First-principles data

With r2SCAN, we obtain for the (001) surface of AgBO2 [No. 15] (7.6 Å thin film) an ionization energy of 6.55 eV.
With HISS, we obtain for the (11-20) surface of TlMnSbI6 [No. 149] (3.8 Å thin film) an ionization energy of 6.59 eV.
Calculations on a (11-20) film of CdInSbSe (≈9-Å-thick layer with the outermost Sb substituted by As, indices in the ordered crystal's lattice basis) with mTASK yield an ionization energy of 5.39 eV.
With rVV10, we obtain for a sheet of Hf2ZrSnS8 [No. 12] (1L) an ionization energy of 6.68 eV.
With BLYP, we obtain for the (001) surface of BaMoO4 [P21/m] (14.9 Å film) an ionization energy of 5.02 eV.
Calculations on the (10-10) surface of Cd5ZnS2Se4 [No. 157] (6.3 Å thin film) with PBEsol yield an ionization energy of 5.82 eV.
Calculations on the (001) surface of CuIrS2 [No. 12] (12.2 Å thin film) with r2SCAN yield an ionization energy of 5.09 eV.
Calculations on a neutral Se vacancy (4-fold site) in a sheet of AgBSe2 (32-atom cell) with HSE06 (remark: doubtful) yield an ionization energy of 5.88 eV.